crystal	symmetry	system	theory	crystallographic density Dx [g cm⁻³]	average nearest-neighbour interatomic distance [Å]	shortest bond length from Au to its first coordination sphere [Å]	longest Au–neighbour distance in the first coordination sphere [Å]	relative change in volume ΔV/V0 [%]
Cs2AuCdI	P4/nmm	at p = 6 GPa	DFT (PBEsol)	7.482	3.192	2.782	2.782	-30.54